- Al in Fm-3m, #225, randomly placed Nb atoms on Al sites, c = 12.0/100 per lattice site: DFT-PBEsol typical distance from Nb to the nearest Nb 2.89 Å, typical distance from Nb to the nearest Al 2.77 Å, typical distance from Al to the nearest Al 2.78 Å